fluorinated hexagonal wurtzite (P6_3mc) ZnO(10-10) with 11.9 F/nm², ligand transfer F* + SOCl2 → Cl* + SOFCl, which hands Cl to a top Zn atom (originally bonded to 4 F and 1 O), cell area 1.34 nm²
functional: ωB97M-V//r2SCAN+rVV10
remark: r2SCAN+rVV10 missed its lab check on barriers; the surface is metastable, as it has a lower form
reaction barrier with respect to the adsorbed reactant: 0.75 eV
energy of the TS referenced to the separated reactants: 0.19 eV
reverse activation barrier relative to the adsorbed products: 0.66 eV